First-principles data

Compound & Symmetry & System & Method & Remark & Result \\
\hline
ZrIrPtZn & I$\bar{4}$m2, No. 119 & - & DFT-HSE06 & - & D(E) averaged from about 0.2 eV below to about 0.2 eV above E$_{F}$ 0.249 states/eV per atom; mean Fermi speed 9.014 10⁵ m/s \\
Ti2NbV2Fe & C2/m & -1.5% biaxial strain in the (100) plane & DFT-PBEsol & doubtful: the average over energy may be far from the value at the Fermi level itself, and can even change the other way & D(E) averaged from about 0.2 eV below to about 0.2 eV above E$_{F}$ 0.831 states/eV per atom \\
AlGeTe2 & R-3m & - & DFT-PBEsol & - & D(E) averaged from about 0.2 eV below to about 0.2 eV above E$_{F}$ 0.341 states/eV per atom; mean Fermi speed 7.951 10⁵ m/s \\
W$_{2}$IrNi & Pmm2, No. 25 & -3% uniaxial strain parallel to [100] & DFT-r2SCAN & - & D(E) averaged from about 0.2 eV below to about 0.2 eV above E$_{F}$ 0.624 states/eV per atom; mean Fermi speed 4.353 10⁵ m/s; strain energy 20.67 meV/atom; σ (uniaxial, tension positive) -16.43 GPa \\
BaCo$_{2}$Ge$_{2}$ & I4/mmm, No. 139 & - & DFT-r2SCAN & - & D(E) averaged from about 0.2 eV below to about 0.2 eV above E$_{F}$ 0.342 states/eV per atom \\
LaCuGaAl$_{2}$ & Imm2, No. 44 & at the lattice parameters of LaPdGaAl$_{2}$ & mBEEF & - & D(E) averaged from about 0.2 eV below to about 0.2 eV above E$_{F}$ 0.295 states/eV per atom \\
Ca$_{2}$Au$_{2}$AsSb & P3m1, No. 156 & - & optB88-vdW & - & D(E) averaged from about 0.2 eV below to about 0.2 eV above E$_{F}$ 0.075 states/eV per atom \\
RuCu$_{4}$ & I4/mmm, No. 139 & - & r2SCAN+SOC & - & D(E) averaged from about 0.2 eV below to about 0.2 eV above E$_{F}$ 0.656 states/eV per atom \\
Y$_{2}$SiTe & I4$_{1}$/amd, No. 141 & - & DFT-PBEsol & - & D(E) averaged from about 0.2 eV below to about 0.2 eV above E$_{F}$ 0.206 states/eV per atom; Hill-averaged shear modulus G$_{H}$ 40.27 GPa; aggregate Young's modulus Y (VRH) 100.9 GPa; elastic modulus C$_{11}$ 176.3 GPa; elastic modulus C$_{12}$ 15.94 GPa; elastic modulus C$_{13}$ 17.60 GPa \\
MnFe2Al3 & P4/mmm & - & r2SCAN+SOC & - & D(E) averaged from about 0.2 eV below to about 0.2 eV above E$_{F}$ 0.831 states/eV per atom; maximum spin magnetic moment on a single atom 2.632 μB; largest orbital moment magnitude on any atom 0.033 μB \\
MgCdInBi & Pmmm, No. 47 & -0.8% uniaxial strain parallel to [001] & DFT-HSE06 & - & D(E) averaged from about 0.2 eV below to about 0.2 eV above E$_{F}$ 0.335 states/eV per atom; mean Fermi speed 10.19 10⁵ m/s \\
Nb$_{3}$Ru & Immm, No. 71 & - & DFT-PBEsol & - & D(E) averaged from about 0.2 eV below to about 0.2 eV above E$_{F}$ 0.609 states/eV per atom; mean Fermi speed 5.220 10⁵ m/s; Drude ħω_p (rms average over x, y and z) 6.022 eV; direction-averaged ρλ 9.233 10⁻¹⁶ Ω m² \\
ZnPd$_{2}$Cu & Fm$\bar{3}$m, No. 225 & under biaxial strain of +1.6% in the (110) plane, other dimensions fixed & DFT (LDA) & - & D(E) averaged from about 0.2 eV below to about 0.2 eV above E$_{F}$ 0.179 states/eV per atom; mean Fermi speed 9.299 10⁵ m/s \\
TiPdGe & P$\bar{6}$2m, No. 189 & +2.4% (0001) biaxial strain & DFT-PBEsol & - & D(E) averaged from about 0.2 eV below to about 0.2 eV above E$_{F}$ 0.440 states/eV per atom; strain energy 8.177 meV/atom; ⟨σ$_{∥}$⟩ (tension positive) 3.483 GPa \\
CaScCu$_{2}$Pb$_{2}$ & P$\bar{3}$m1, No. 164 & +0.5% (0001) biaxial strain & DFT-PBEsol & - & D(E) averaged from about 0.2 eV below to about 0.2 eV above E$_{F}$ 0.481 states/eV per atom; ⟨σ$_{∥}$⟩ (tension positive) 0.504 GPa \\
NbMoN & P4/nmm, No. 129 & +2% (001) biaxial strain & DFT-HSE06 & - & D(E) averaged from about 0.2 eV below to about 0.2 eV above E$_{F}$ 0.288 states/eV per atom; strain energy 20.04 meV/atom; ⟨σ$_{∥}$⟩ (tension positive) 13.04 GPa \\